DFT results

Formula & Symmetry & Case & Theory & ZPL of the conduction-band-to-defect transition (initial charge state +1) [eV] & Relaxation energy for electron capture in charge state +1 [eV] & Mean phonon energy Eph for capture of an electron by the +1 charge state [meV] & HR factor S, lower limit (e⁻ capture, charge state +1) & Classical barrier for nonradiative electron capture in the +1 charge state [eV] & Emission peak energy for radiative electron capture in charge state +1 [eV] \\
\hline
ordered Ga₀.₂Al₀.₈P & Imm2, #44 & chromium dopant on a gallium site & r²SCAN with HSE06 band edges & 1.42 & 0.26 & 38 & 6.9 & 1.27 & 1.16 \\